CCSD(T) with measured sublimation enthalpies run on reaction Ru(dmpd)2(g) + H2(g) → Ru(s) + 2 Hdmpd(g), Hdmpd: 2,4-dimethyl-1,3-pentadiene, dmpd: 2,4-dimethylpentadienyl finished: heat of reaction at 298 K (ΔH) = -0.94 eV
ωB97M-V with measured sublimation enthalpies run on reaction Ir(hfac)(CO)2(g) + 7 H2O(g) → Ir(s) + CF3CHO(g) + 5 CO2(g) + 11/2 H2(g) + 3 HF(g), hfac: hexafluoroacetylacetonate (remark: this method missed its lab check) finished: heat of reaction at 298 K (ΔH) = 0.38 eV
ωB97M(2) with measured sublimation enthalpies run on the reaction W(CH3)6(g) + 3 CH3CH(CH3)OH(g) → W(s) + 3 CH3C(CH3)O(g) + 6 CH4(g) (remark: the same calculation in ωB97M-V missed its lab check) finished: heat of reaction at 298 K (ΔH) = -5.32 eV